Simulation summary

crystal	space group	case	method	vertical distance above the unrelaxed terrace plane [angstrom]	shortest tin-copper distance [angstrom]
cubic copper (Cu)	#225	tin impurity atom on the (111) facet, unreconstructed, with the B step (close-packed, with a triangular microfacet), on the vicinal (332) surface with terraces 11.7 Å wide, one Sn per 7.6 Å of step, with Sn as an adatom on the terrace, in an fcc hollow	PBEsol	2.02	2.56